Simulation summary

| Formula | Space group | Method | Result |
|---|---|---|---|
| Ca2 Ga6 Y1 | P6/mmm | GGA-PBEsol | formation energy -0.55 eV per atom |
| Ag2 Al2 Pt1 Rh1 Ti2 | P-4m2 | r²SCAN | density of states within about 0.4 eV of the Fermi level 0.558 states/eV per atom |